Calculated properties

At the HSE06 hybrid DFT level, lead zirconium niobium oxide (Pb$_{2}$ZrNbO$_{6}$) (space group R3m, #160) (remark: doubtful: a missing or small moment may come from starting with too little spin, or none) shows a density of states within about 0.2 eV of the Fermi energy of 0.351 states/eV per atom.